Calculated properties

Crystal & Space group & System & Method & Result \\
\hline
(11$\bar{2}$3) rhombohedral Sr$_{2}$Hf$_{7}$O$_{16}$ surface & R$\bar{3}$ & - & r2SCAN & adsorption energy of H2O by the try's functional -0.93 eV \\
(101) tetragonal NaLi$_{2}$CrO$_{4}$ surface & I$\bar{4}$2m & - & r2SCAN & adsorption energy of H2O by the try's functional -0.92 eV; adsorption energy of NH3 by the try's functional -0.75 eV; adsorption energy of H2O less that of NH3 by the try's functional -0.18 eV \\
Li4Ni3Mn3W2O16 & Cm & (010) surface & r2SCAN & adsorption energy of H2O by the try's functional -0.83 eV; adsorption energy of NH3 by the try's functional -1.17 eV; adsorption energy of H2O less that of NH3 by the try's functional 0.34 eV \\
BaAu2O4 & I41/a & (110) surface & r2SCAN & adsorption energy of H2O by the try's functional -0.90 eV \\
(100) cubic PdAsS surface & P2$_{1}$3 & - & r2SCAN+rVV10 & adsorption energy of H2O by the try's functional -0.43 eV \\
(110) zincblende indium(III) arsenide surface & F$\bar{4}$3m & - & r2SCAN+rVV10 & adsorption energy of H2O by the try's functional -0.87 eV \\
orthorhombic barium selenate (BaSeO$_{4}$) & Pnma & (210) face & r2SCAN & adsorption energy of H2O by the try's functional -0.69 eV \\